| compound | symmetry | case | theory | remark | electronic DOS in a window of about ±0.4 eV centered on the Fermi energy [states/eV per atom] |
|---|---|---|---|---|---|
| Ga2InTe4 | I-4, tetragonal | neutral Ga vacancy defect (VGa), 35-atom cell | GGA-PBEsol | - | 0.284 |
| Pt2TiS2Se4 | P-3m1, trigonal | neutral Ti vacancy defect (VTi), 36-atom cell | BEEF-vdW | doubtful: it relaxed to a cell whose proportions differ from the given one's by over 8% | 0.404 |
| Sn3Au | C2, monoclinic | neutral interstitial Au (Au_i), 32-atom cell | HSE06 hybrid DFT | - | 0.362 |
| CaMgGa2 | P4/mmm | - | r2SCAN+rVV10+SOC | - | 0.298 |